Q: What does PBEsol+DMFT give for Au substituting for Mo in Mo2GaC MAX phase (P63/mmc) (1 in 16)?
A: The highest long-lived on-site d-electron moment in the paramagnetic (PM) phase is 0.116 μB and the instantaneous d-shell moment (maximum over sites) is 1.749 μB.

Q: What does PBEsol+DMFT give for a neutral aluminum-on-gallium antisite in tetragonal AlGaRh₂Mn₂Ti₂ (P4̄m2, tetragonal) (32-atom cell)?
A: The highest long-lived on-site d-electron moment in the paramagnetic (PM) phase is 1.552 μB and the instantaneous d-shell moment (maximum over sites) is 2.358 μB.

Task: estimate the PBEsol+DMFT result for HfMn6Sn6 (P6/mmm).
Answer: highest long-lived on-site d-electron moment in the paramagnetic (PM) phase 2.324 μB and instantaneous d-shell moment (maximum over sites) 2.852 μB

Task: estimate the PBEsol+DMFT result for orthorhombic MnLiO₂ (Fddd, orthorhombic).
Answer: highest long-lived on-site d-electron moment in the paramagnetic (PM) phase 3.871 μB and instantaneous d-shell moment (maximum over sites) 3.951 μB

Task: estimate the PBEsol+DMFT result for hexagonal MnZr₃Sc₃Sb₂ (P6̄2m, hexagonal).
Answer: highest long-lived on-site d-electron moment in the paramagnetic (PM) phase 1.125 μB, instantaneous d-shell moment (maximum over sites) 2.319 μB and effective mass enhancement 1.262

Q: What does PBEsol+DMFT give for NiSiP2 (P-4m2)?
A: The highest long-lived on-site d-electron moment in the paramagnetic (PM) phase is 0.090 μB and the instantaneous d-shell moment (maximum over sites) is 1.020 μB.

Task: estimate the PBEsol+DMFT result for tetragonal NbTaPbBaO₆ (I4/mmm, tetragonal).
Answer: highest long-lived on-site d-electron moment in the paramagnetic (PM) phase 0.384 μB, instantaneous d-shell moment (maximum over sites) 1.572 μB and effective mass enhancement 1.278

Task: estimate the PBEsol+DMFT result for a neutral native nitrogen interstitial in orthorhombic CrTi₂CN₂ (Immm, orthorhombic) (30-atom cell).
Answer: highest long-lived on-site d-electron moment in the paramagnetic (PM) phase 1.935 μB and instantaneous d-shell moment (maximum over sites) 2.502 μB